Calculated properties

Si-Ge bond breaking by F⁻(aq) in SiGe modeled as a SiH3-GeH3 cluster, 3 further explicit waters, etchant at 1 mol/L, associative path by LC-ωPBE-D3(BJ)/SMD//B3LYP-D4 (remark: this method missed its lab check; ωB97M-V's barriers for Ge and SiGe are far above those from measured etch rates) -> free energy of activation ΔG_act (25 °C, max. rise from reactants or any prior minimum) 89.3 kJ mol⁻¹, log10 of the per-bond transition state theory rate in s⁻¹ at 25 °C in 1 M etchant -2.9
the bcc Mo(110) / 7 atomic planes of hcp Ru(0001) / bcc Mo(110) junction, listed from the bottom up, matched at 14:15:14 surface cells, strained by up to 1.8%, each crystal's close-packed rows turned from the last one's by 11° then 11° by r2SCAN (remark: an idealized interface) -> Bader charge transfer per unit area, bottom Mo (positive when this Mo donates electrons) 3.1 e/nm², Bader charge per area on the Ru (positive = electron loss) -6.3 e/nm², Bader charge per area on the upper Mo (positive = electron loss) 3.1 e/nm²
intermediate in the aqueous oxidation of the Ge-H bond of GeH(GeH3)F-H (a cluster model of germanium) by H2O2, 3 further explicit waters, etchant at 1 mol/L, multistep oxidation; at this point: adduct by B3LYP-D4/C-PCM -> Ge–H distance to the leaving group 1.540 Å, new-bond length d(Ge–O) 2.023 Å, angle of the new bond relative to the bond to the leaving group 95 deg
second transition state in the aqueous cleavage of the Si-C bond of Si(OH)3-CH2SiH3 (a cluster model of SiC or SiCO) by OH⁻, 1 further explicit water, etchant at 1 mol/L, associative path; at this point: Si-C breaks and H transfer by B3LYP-D4/C-PCM -> Si–C distance to the leaving group 2.820 Å, unsigned wavenumber of the imaginary mode 228 1/cm
beryllium-doped HfO2, monoclinic P21/c polymorph, 3.12% cation-site substitution, 1.56% of O sites vacant as compensation, stress-free, one quasi-random Hf31BeO63 cell by r2SCAN+rVV10 (remark: not checked against measurements) -> relative energy with respect to the ferroelectric Pca2_1 phase -49.3 meV per formula unit
pristine RuAl (110) facet, Si atom (bonded to 4 I, and to Al of the surface) of intact adsorbed SiI4, coverage 1.00 per nm² by RPBE ΔSCF on r2SCAN+rVV10 geometries (remark: not checked against measurements; at best metastable, as a reacted form is lower) -> silicon 2p3/2 core-electron binding energy shift (ΔCEBE) from Si bonded to 4 I in gaseous SiI4, after addition of the work function of the surface without adsorbate -3.53 eV
decomposition of surface-bound RuO3 to surface-bound RuO2 and O on Ru(0001) with 15.7 coadsorbed Si atoms per nm², 1.02 nm² cell by r2SCAN+rVV10//rev-vdW-DF2 (remark: the same calculation in rev-vdW-DF2 missed its lab check on clean surfaces' barriers; the barrier may be far too high, as the path may not begin at the reactant's lowest pose; the layer is metastable; only an estimate, as no saddle converged) -> activation barrier for the back reaction starting from separately adsorbed products 1.59 eV, apparent activation barrier, referenced to the gas-phase reactant -6.81 eV, ΔΔE_TS (covered − clean, each vs. gas phase) -1.58 eV
5-layer stack of WS2 in AbA BaB AcA CaC AcA stacking, sites lettered from the bottom, anions in capitals by optB86b-vdW (remark: not checked against measurements) -> separation of the closest atomic planes of layers 1 and 2 (numbered bottom to top) 3.078 Å, separation of the closest atomic planes of layers 2 and 3 (numbered bottom to top) 3.068 Å, separation of the closest atomic planes of layers 3 and 4 (numbered bottom to top) 3.076 Å, separation of the closest atomic planes of layers 4 and 5 (numbered bottom to top) 3.078 Å
Si0.5Ge0.5(100)-(2×1) at 1 ML H coverage (one H on each dimer atom), band of the rock of CH3 bonded to Si (mixed with the antisymmetric Si-C stretch of CH3 bonded to Si; the 3rd highest in wavenumber of 3 such; 3 modes per cell) at the reacting site after the step Si-H* + SiMe3(NMe2) → Si-SiMe3* + HNMe2, 1.2 nm² cell by PBEsol (remark: one random arrangement of the alloy; the product may have lower forms) -> intensity-weighted band centre (harmonic) 670 1/cm
second transition state in the aqueous cleavage of the Ge-O bond of GeCl3-OGeH3 (a cluster model of GeO2) by H2O2 (keeping its O-O bond), 3 further explicit waters, etchant at 1 mol/L, associative path; at this point: H transfer by ωB97M-V/SMD//B3LYP-D4 -> Wiberg bond index of the Ge–O bond to the leaving group 0.75, IAO partial charge of the central Ge 1.27 e, intrinsic atomic orbital (IAO) charge of the departing oxygen -0.89 e
TiC(100)-supported Rh_5 cluster (bare support), lowest form found, unreacted with the surface by r2SCAN+rVV10 (remark: this method missed its lab check; a larger cell may hold a lower, longer shape; rests on an intact structure that is metastable against reacting with the surface) -> E_b/n relative to isolated adatoms (positive = attractive) 0.64 eV, energy required to detach a single atom from the cluster onto the bare surface as an isolated adatom 0.85 eV, per-atom energy with the bulk metal as zero 0.99 eV, per-atom atomization energy of the supported cluster, to free atoms and the bare surface 4.79 eV, dissociation energy into adsorbed 3-atom and 2-atom clusters 0.97 eV
an O vacancy with added H near the interface of amorphous Al2O3 on amorphous InGa3Zn2O8, 2.0 Å into the amorphous Al2O3 from interface 1 by HSE06 (remark: one site in one model; includes a wider rearrangement of the stack; an unsure charge correction; a lower structure may be missing; the passivant doesn't stay bonded at the defect; not checked against measurements) -> hydrogen binding energy with respect to interstitial H 4.1 Å into amorphous Al2O3 (positive = bound), Fermi level at the valence-band maximum of amorphous InGa3Zn2O8 1.12 eV, E_b(H) referenced to H interstitial 4.1 Å inside a-Al2O3, bound > 0, E_F = E_C of a-InGa3Zn2O8 1.12 eV